First-principles data

double perovskite Ba2MnReO6 by r²SCAN+U → density 7.42 g cm⁻³, energy relative to competing phases -36 meV per atom, DOS(EF) 0.33 per eV per atom